MgSiO3 post-perovskite, (001)-plane biaxial strain: -2%
functional: r2SCAN
median energy of the optical transitions: 14.87 eV
energy relative to the unstrained cell: 12.14 meV/atom
mean in-plane stress, positive in tension: -11.90 GPa

CsGeI2Br in No. 47
functional: r2SCAN
hole mass (harmonic mean over directions): 0.319 m_e

InGa4AlAs6 in No. 25
functional: PET-MAD-S 1.6 (machine-learned potential)
elastic Debye temperature: 312.1 K

LaCrRh6 in No. 123
functional: HSE06
theoretical band gap: 0.00 eV